Computed values

Within HSE06 on r2SCAN+rVV10 geometries, an unsupported ($\bar{2}$01) nanosheet of 2 cation layers taken from the θ polymorph of Al$_{2}$O$_{3}$ (C2/m) (indexed on a 11.8 × 2.9 × 5.6 Å cell, bare) (remark: not checked against measurements) is found to have an energy of the crystal that it was cut from relative to the bulk α (corundum, R-3c) phase of 44.9 meV per cation.